Simulation summary

K3La3HfTe8 in R-3m
functional: r²SCAN+rVV10
number of electrons in occupied 5s states per Te atom: 1.7
band center ε_5s − E_VBM of occupied Te states: -9.91 eV
number of electrons in occupied 5p states per Te atom: 4.7
band center ε_5p − E_VBM of occupied Te states: -1.50 eV

Sm2Mo2O7 in I41/a
functional: r²SCAN+U
conduction-band effective mass: 1.70 m_e

orthorhombic Al5Pd6Sc in No. 65
functional: DFT-r2SCAN
Fermi-level DOS projected onto Sc 3d orbitals (per eV per Sc atom): 0.56
Fermi-level DOS projected onto Pd 4d orbitals (per eV per Pd atom): 0.20
Fermi-level DOS projected onto Al 3p orbitals (per eV per Al atom): 0.32

triclinic Ag5Cl8K in No. 2
functional: r²SCAN+rVV10
me* at 14° from [1−10]: 1.4 m_e
me* at 16° from the ab-plane normal: 2.1 m_e
me* at 31° from [111]: 19 m_e

NiCuZn2 in Cmmm
functional: DFT-r2SCAN
dNN(Cu–Zn): 2.52 Å
dNN(Ni–Zn): 2.52 Å

monoclinic Te3Ti in No. 11
functional: r²SCAN+rVV10
volume per atom: 27 Å^3/atom

RbTlGeOSeS in C2/m
functional: r²SCAN+rVV10
mean net atomic charge of Rb from Bader analysis: 0.84 e
mean net atomic charge of Tl from Bader analysis: 0.55 e
mean net atomic charge of Ge from Bader analysis: 1.71 e
mean net atomic charge of O from Bader analysis: -1.30 e
mean net atomic charge of Se from Bader analysis: -0.80 e
mean net atomic charge of S from Bader analysis: -1.00 e

CsFe2SnCl8 in C2/m
functional: r²SCAN+U+rVV10
density of states at the Fermi level with spin-orbit coupling: 0.67 per eV per atom

cubic MgO12Rb4U3 in No. 229
functional: DFT-r2SCAN
calculated band gap: 2.4 eV

monoclinic NiPd2Rh in No. 8
functional: DFT-r2SCAN
volume per atom: 14 Å^3/atom

orthorhombic SiY in No. 62
functional: DFT-r2SCAN
number of electrons in occupied 4d states per Y atom: 2.2
band center ε_4d − EF of occupied Y states: -2.08 eV
number of electrons in occupied 3p states per Si atom: 3.0
band center ε_3p − EF of occupied Si states: -3.04 eV

orthorhombic Ta5W3 in No. 65
functional: DFT-r2SCAN
Fermi-level DOS projected onto Ta 5d orbitals (per eV per Ta atom): 0.79
Fermi-level DOS projected onto W 5d orbitals (per eV per W atom): 0.74

monoclinic Co2Sn5Y4 in No. 12
functional: DFT-r2SCAN
volume per atom: 24 Å^3/atom

tetragonal Mg3Rh4Si in No. 139
functional: DFT-r2SCAN
bulk resistivity times mean free path along the axis where the product is largest: 14.2 ×10⁻¹⁶ Ω m²

Ta6WMo5 in Immm
functional: DFT-r2SCAN
reflectance at 450 nm: 49 %
reflectance at 550 nm: 49 %
reflectance at 633 nm: 54 %
reflectance at 650 nm: 55 %

rhombohedral La8OP3Te4 in No. 166
functional: r²SCAN+rVV10
ε′(633 nm): 4.8
ε2 at 633 nm: 2.4

tetragonal Au3Ba2GaZn4 in No. 115
functional: DFT-r2SCAN
reflectance at 450 nm: 65 %
reflectance at 550 nm: 66 %
reflectance at 633 nm: 67 %
reflectance at 650 nm: 67 %

SrCuN in Pnma
functional: DFT-r2SCAN
Pugh's ductility index (B/G): 2.01
vl: 4.89 km/s
transverse speed of sound: 2.67 km/s
mean acoustic wave velocity: 2.98 km/s
TD: 340 K
theoretical minimum κL: 0.84 W/(m K)

tetragonal LaNNi in No. 131
functional: DFT-r2SCAN
L*: 73
redness (a*): 2
CIELAB b*: 4
C* (CIELAB color): 4

monoclinic InK2P2S7 in No. 12
functional: r²SCAN+rVV10
number of electrons in occupied 3p states per S atom: 4.6
band center ε_3p − E_VBM of occupied S states: -2.15 eV

BaIrAl2 in Cmcm
functional: DFT-r2SCAN
unscreened free-carrier plasma energy ħω_p: 3.67 eV
smallest principal value of unscreened ħω_p: 1.98 eV
lowest plasmon energy: 11.08 eV
localized surface plasmon resonance quality factor −ε1/ε2 at 633 nm: 0.46
solar absorptivity of the opaque material: 43 %
visible light transmission (VLT) through a 10 nm film: 46 %

MnF2·2H2O in C2/m
functional: r²SCAN+U+rVV10
average Bader volume per Mn atom: 9.9 Å3
average Bader volume per O atom: 16.9 Å3
average Bader volume per H atom: 1.6 Å3
average Bader volume per F atom: 14.6 Å3

orthorhombic EuHfS3 in No. 62
functional: DFT-r2SCAN
mean net atomic charge of Eu from Bader analysis: 1.58 e
mean net atomic charge of Hf from Bader analysis: 2.22 e
mean net atomic charge of S from Bader analysis: -1.27 e

monoclinic BaN6Pu2Sr3 in No. 12
functional: DFT-r2SCAN
conduction-band effective mass: 9.60 m_e

hexagonal Er6MnTe2 in No. 189
functional: r²SCAN+rVV10
remark: 4f moments left out
d ln M/d ln V: 0.58
bulk modulus: 61.4 GPa

tetragonal As2CsMg2Na in No. 99
functional: r²SCAN+rVV10
volume per atom: 29 Å^3/atom

orthorhombic Pd8ScSn2 in No. 71
functional: DFT-r2SCAN
bulk resistivity times mean free path along the axis where the product is largest: 22.4 ×10⁻¹⁶ Ω m²

tetragonal BaBi2Mg2 in No. 139
functional: r²SCAN+rVV10
in-plane (ab) electron effective mass: 0.27 m_e
effective electron mass in the c direction: 1.0 m_e

hexagonal Hf2S in No. 194
functional: DFT-r2SCAN
Fermi-level DOS projected onto Hf 5d orbitals (per eV per Hf atom): 0.49
Fermi-level DOS projected onto S 3p orbitals (per eV per S atom): 0.021

monoclinic AgBa8Pd2 in No. 12
functional: DFT-r2SCAN
Drude plasma energy ħΩ_p: 1.78 eV
RMS Fermi velocity: 3.08 ×10⁵ m/s
λ × ρ0: 50.4 ×10⁻¹⁶ Ω m²
plasma frequency along the direction where it is lowest: 1.74 eV
largest intraband plasma frequency: 1.84 eV
ρλ product along the best axis: 47.3 ×10⁻¹⁶ Ω m²

monoclinic BrNpO2 in No. 11
functional: r²SCAN+rVV10
max. atomic-sphere spin moment ms: 1.76 μB

Sc4CuAu2Ga in R-3m
functional: DFT-r2SCAN
volume-normalised absorption cross-section of a small spherical particle in water over 400–700 nm: 18 μm²/μm³
volume-normalised absorption cross-section of a small spherical particle in water over 700–1350 nm: 12 μm²/μm³